First-principles data

amorphous InGaZnO4 (cooled at 270 K/ps), Ga atom (bonded to 4 O at 1.84 to 1.94 Å), defect-free, quenched sample 2 by HSE06 on r2SCAN geometries (remark: such values missed their lab check; a learned potential made the glass; the sign means little, as η is near 1) → ⁷¹Ga quadrupolar coupling constant C_Q 29.3 MHz